First-principles data

Within r²SCAN on r²SCAN+rVV10 geometries, a surface O atom (bonded to 4 Al; 0.1 Å below the adsorbate-free surface's top heavy atom) beside the adsorbed product of the step MoCl5 → MoCl4* + Cl* on bare alpha-Al2O3 (0001) (surface coverage 0.73 nm⁻²) (remark: the product may have lower forms) is found to have a Bader atomic charge q(O) in the electronic ground state of -1.69 e and an atoms-in-molecules (AIM) charge on O with the core vacancy present and its charge counted of -0.97 e. Within r²SCAN on r²SCAN+rVV10 geometries, a surface Si atom (bonded to 4 Ni and Si, and to O of the adsorbate; 0.1 Å above the adsorbate-free surface's top heavy atom) beside intact adsorbed acetone on clean NiSi(010) surface (indexed in Pnma with b as the shortest axis) (surface coverage 0.89 nm⁻²) (remark: the thin slab distorts; the surface is metastable, as it has a lower form) is found to have a Bader atomic charge q(Si) in the electronic ground state of 1.12 e and an atoms-in-molecules (AIM) charge on Si with the core vacancy present and its charge counted of 0.48 e. Co(0001)-supported Sn2 cluster (unreacted adsorbed state) was studied in r²SCAN+rVV10 (remark: this method missed its lab check), where its energy of the heaped or upright form less the flat-lying form equals 2.46 eV. An O atom (bonded to 2 Ga and 1 Zn; to 1 In, 2 Ga and 1 Zn without the defect; 2.83 Å from the defect) at interstitial H (charge -1; as a hydroxyl; nearest metals In at 2.6 Å, Zn at 2.6 Å, Ga at 3.0 Å, Ga at 3.0 Å and Ga at 3.1 Å) in underdense amorphous InGaZnO4 of density 5.24 g/cm³ was studied in DFT (r2SCAN) (remark: such values missed their lab check; a learned potential made the glass; metals trap two of the electrons, and in HSE06 such forms are almost never as stable as charge +1), where its ¹⁷O quadrupole coupling C_Q (eQV_zz/h) equals 4.75 MHz and its electric-field-gradient (EFG) asymmetry η equals 0.58.